Q: What does DFT (r2SCAN) give for Dy3GaS6 [Cmc21, orthorhombic] (at 600 K)?
A: The lattice thermal conductivity within one 100 nm grain (a) is 1.3 W/(m K), the lattice thermal conductivity within one 100 nm grain (b) is 1.1 W/(m K) and the lattice thermal conductivity within one 100 nm grain (c) is 1.4 W/(m K).

Task: estimate the HSE06 with spin–orbit coupling result for p-type conduction in baddeleyite-type NbON [P21/c, monoclinic].
Answer: Seebeck coefficient at 900 K (doping 1e+18 per cm³) 816 μV/K, Seebeck coefficient at 900 K (doping 1e+19 per cm³) 618 μV/K, Seebeck coefficient at 900 K (doping 1e+20 per cm³) 420 μV/K and Seebeck coefficient at 900 K (doping 1e+21 per cm³) 232 μV/K

Task: estimate the r2SCAN+rVV10 result for KAl2(PO4)2(OH)·4H2O [Pba2] (remark: without LO-TO splitting).
Answer: top optical phonon 3800 cm-1

Task: estimate the r2SCAN+rVV10 result for TlErP2Se6 [P21, monoclinic] (at 300 K).
Answer: lattice thermal conductivity within one 100 nm grain (a) 0.59 W/(m K), lattice thermal conductivity within one 100 nm grain (b) 0.62 W/(m K) and lattice thermal conductivity within one 100 nm grain (c) 0.32 W/(m K)